Simulation summary

1. cubic La<sub>3</sub>Ce (space group Pm-3m): PET-OMat-S (machine-learned potential) mixing energy relative to Ce and La in the Fm-3m structure 71.07 meV per atom